crystal & space group & functional & density ρ [g/cm3] & ΔE vs. competing phases [meV per atom] & E_coh [eV atom⁻¹] & electronic density of states at the Fermi level N(EF) [per eV per atom] \\
\hline
tetragonal Hf₅Te₄ & No. 87 & DFT (r2SCAN) & 10.69 & 27 & 5.26 & 0.58 \\